DFT results

LiGaSi2O6 (space group C2/c), Ga on Si's site
functional: r2SCAN with HSE06 band edges
remark: The perfect crystal gains by a distortion that a defect or a carrier set off in another calculation, so it is probably unstable at 0 K, and these numbers are for the undistorted form
unpaired electrons (charge +2): 1
unpaired electrons (charge +1): 0.00
unpaired electrons (charge 0): 1
unpaired electrons (charge -1): 0.00

Ba1 Ga2 Se4 (space group Cccm, orthorhombic), Se_Ga center
functional: r2SCAN+rVV10 with HSE06 band edges
unpaired electrons (charge +1): 0.00
unpaired electrons (charge 0): 1
unpaired electrons (charge -1): 0.00
unpaired electrons (charge -2): 1
unpaired electrons (charge -3): 0.00

CaSnO3 (space group R-3), interstitial H
functional: r2SCAN with HSE06 band edges
remark: further charges may be stable
unpaired electrons (charge +1): 0.00
unpaired electrons (charge 0): 1

InAsS3 (space group Pnma), Fe on As's site
functional: r2SCAN+rVV10 with HSE06 band edges
unpaired electrons (charge +2): 3
unpaired electrons (charge +1): 4
unpaired electrons (charge 0): 5
unpaired electrons (charge -1): 4

wurtzite MgTe (space group P63mc, hexagonal), Sc_Mg center
functional: r2SCAN+rVV10 with HSE06 band edges
unpaired electrons (charge +1): 0.00
unpaired electrons (charge 0): 1

Na4PbO4 (space group P-1), N on O's site, site 2i at 0.34 0.35 0.97
functional: r2SCAN with HSE06 band edges
unpaired electrons (charge +2): 1
unpaired electrons (charge +1): 2
unpaired electrons (charge 0): 1

SrLuCuS3 (space group Cmcm), Cu on Lu's site
functional: r2SCAN with HSE06 band edges
remark: further charges may be stable
unpaired electrons (charge -1): 1
unpaired electrons (charge -2): 0.00

Ga1 Ge1 O3 (space group P-31m, trigonal), N_O center
functional: r2SCAN with HSE06 band edges
unpaired electrons (charge 0): 1
unpaired electrons (charge -1): 0.00